Sr2Au4ZnGe3 (space group P-4m2, no. 115), neutral Au vacancy defect (site 3 of 3), 30-atom simulation cell, with respect to the elemental phases
functional: PBEsol
formation energy: 1.36 eV

Pd3Sn (space group I4/mmm, no. 139), neutral Sn-on-Pd antisite (site 2 of 2), supercell of 32 atoms
functional: r2SCAN
average displacement of first-nearest-neighbor atoms away from the defect site: 0.020 Å
maximum host-atom displacement Δr_max: 0.174 Å

BaSrPtZn (11-20) surface (space group R3m, no. 160), d_slab = 4.4 Å
functional: HSE06
electronic DOS in a window of about ±0.2 eV centered on the Fermi energy: 0.327 states/eV per atom

chalcopyrite ZnGeP2, Cu-for-Zn substitution, 1 in every 10 substituted
functional: HSE06
calculated largest energy gap near the Fermi level: 1.677 eV
calculated E_gap (HOMO-LUMO): 0.000 eV
experiment: undoped ZnGeP2 (chalcopyrite, I-42d): band gap = 2.2 eV (0 K, direct)

Ca2Pt3PdSi4 (space group C222, no. 21), neutral Pt self-interstitial, 30-atom simulation cell, with respect to the elemental phases
functional: SCAN+rVV10
remark: doubtful: it includes the strain energy of another functional's geometry
formation energy: 0.82 eV

W2RuCuAl4 (space group Pmm2), Zn substituting for Al (next to 6 Al, 2 Cu and 4 W), 1 in 16
functional: TM
remark: doubtful: the cells may differ in a second way, such as a distortion that only some of them made, so their differences needn't come from the stated change
electronic DOS in a window of about ±0.4 eV centered on the Fermi energy: 0.521 states/eV per atom

Y8CTe3S3 (space group R-3m, no. 166), neutral H in an interstitial position, 30-atom simulation cell, with respect to the elemental phases
functional: r2SCAN
formation energy: -0.70 eV

Cu2In2TeSeS2 (space group P1, no. 1)
functional: r2SCAN
VRH shear modulus G: 23.41 GPa
modulus of elasticity (Hill average): 62.26 GPa
Γ-point frequency of the computational cell's topmost phonon branch: 327.1 cm-1
alloy formation enthalpy from the P1 parent compounds CuInSeS and CuInTeS: 4.786 meV atom⁻¹
Poisson's ratio (Voigt–Reuss–Hill average): 0.330
speed of sound (longitudinal, polycrystalline): 4.134 km s⁻¹

HgAsP (space group P3m1), (11-20) surface, 5.2 Å film
functional: HISS
remark: doubtful: it includes the strain energy of another functional's geometry
γ_surf: 0.37 J/m2

NbS3-I (space group P-1), sheet, 2 layers
functional: r2SCAN+D3(BJ)
cleavage energy: 0.40 J/m2

Al4TeS3 (space group Pm-3m)
functional: MS2
electronic DOS in a window of about ±0.4 eV centered on the Fermi energy: 0.323 states/eV per atom

MnS2O6F2 (space group P-3, no. 147), two-dimensional (2D) nanosheet, 1 layer thick
functional: LDA+U
cleavage energy: 0.29 J/m2

ordered Sn0.375Ge0.625 (space group Cm, no. 8), neutral Ge vacancy defect (site 2 of 5), supercell of 32 atoms
functional: r2SCAN
electronic DOS in a window of about ±0.4 eV centered on the Fermi energy: 0.171 states/eV per atom

La2SeSO2 (space group Cmc21, no. 36)
functional: vdW-DF2
remark: doubtful: it includes the strain energy of another functional's geometry
alloy formation enthalpy from the Cmce parent compounds LaSO and LaSeO: 5.516 meV atom⁻¹

TaSn3S8 (space group P2/m, no. 10), Cl-for-S substitution (site 1 of 4), 1 in every 16 substituted
functional: r2SCAN+D3(BJ)
substitutional energy: -0.13 eV

Mg2Ge2PAs3 (space group C2, no. 5), Si-for-Ge substitution, 1 in every 8 substituted
functional: SCAN+rVV10
remark: doubtful: it includes the strain energy of another functional's geometry
substitutional energy: -0.32 eV

Cs2HgSnTe4 (1 0 0) surface (space group I-42m, no. 121), d_slab = 4.5 Å
functional: HISS
IP: 5.68 eV

ScMnGe (space group P31m, no. 157), neutral Sc-on-Mn antisite, 27-atom simulation cell, with respect to the elemental phases
functional: HSE06
remark: doubtful: it includes the strain energy of another functional's geometry
formation energy: -0.19 eV

MgCuP (space group F-43m, no. 216)
functional: PBEsol
K0: 88 GPa

Ca3CuRhO6 (space group C2/c, no. 15), neutral Li in an interstitial position, 44-atom simulation cell, with respect to the elemental phases
functional: PBEsol
formation energy: -1.27 eV

CaBiO2I (space group Cmcm, no. 63)
functional: SevenNet-l3i5 (machine-learned potential)
remark: without LO-TO splitting
highest phonon wavenumber at q = 0 (without LO–TO splitting): 520 cm-1

CdAt2, neutral At vacancy in a sheet, 36-atom cell
functional: r2SCAN
remark: doubtful
WF: 3.65 eV

RhPt3 (space group R-3m, no. 166)
functional: r2SCAN+SOC
electronic DOS in a window of about ±0.2 eV centered on the Fermi energy: 1.643 states/eV per atom
average Fermi velocity: 3.427 10⁵ m/s

RbIF (space group Fmmm, no. 69)
functional: PBEsol
mean atomic volume: 29.6 Å^3/atom